Within ωB97M-V without VV10//ωB97X-D3(BJ), gaseous RhOF2 (name: difluorooxorhodium) is found to have an electric dipole moment of 1.77 D.